Simulation summary

- Hf3C2Si (P6_3/mmc, #194), point defect V_Si^{×}, 36 atoms per supercell: BEEF-vdW electronic density of states near the Fermi level (within about 0.4 eV) 0.283 states/eV per atom
- PdPtGe (P31m, #157), point defect Pt_Ge^{×} (next to 3 Pd and 6 Pt), 27 atoms per supercell: PBEsol electronic density of states near the Fermi level (within about 0.4 eV) 0.473 states/eV per atom